According to r2SCAN+rVV10, orthorhombic Cs<sub>3</sub>Cu<sub>2</sub>Br<sub>5</sub> (cesium copper bromide) (space group Pnma) has a calculated electronic band gap of 2.7 eV.

According to r2SCAN, tetragonal Sr-Ir-In-Sn compound Sr<sub>2</sub>Ir<sub>3</sub>InSn<sub>4</sub> (space group P-4m2) has an energy width ΔE of the hyperbolic window of 0.00 eV and a mean imaginary part of the interband dielectric function from 800 to 2500 nm of 32.

In experiments on Ca3Be2(HPO4)2(PO4)2·4H2O (P-1), the refractive index is 1.564 (parafransoletite, at 589 nm, middle principal value). According to r2SCAN shifted to the HSE06 gap, triclinic Ca<sub>3</sub>Be<sub>2</sub>(HPO<sub>4</sub>)<sub>2</sub>(PO<sub>4</sub>)<sub>2</sub>·4H<sub>2</sub>O (space group P-1) has a refractive index for 589 nm light polarised parallel to the b-axis of 1.58, an index of refraction at 589 nm for light polarized 21° from the c-axis of 1.58 and a RI at 589 nm (vibration direction 14° from a) of 1.61.

At the r2SCAN level, monoclinic LaTa(PO<sub>4</sub>)<sub>2</sub>(SO<sub>4</sub>) (space group Cc) shows a La 5d orbital occupancy per atom of 1.1, a barycentre of the filled part of the La 5d band referenced to the valence band edge E<sub>v</sub> of -3.77 eV, a La 4f orbital occupancy per atom of 0.2, a barycentre of the filled part of the La 4f band referenced to the valence band edge E<sub>v</sub> of -2.40 eV, a Ta 5d orbital occupancy per atom of 2.4 and a barycentre of the filled part of the Ta 5d band referenced to the valence band edge E<sub>v</sub> of -5.08 eV.